First-principles data

r²SCAN predicts that Cu3Te2 in P4mm, #99 has a ΔHf of 0.0 eV/atom. rev-vdW-DF2 gives In(NO2)Cl2 in Cmcm, #63 a ΔHf of -0.8 eV/atom.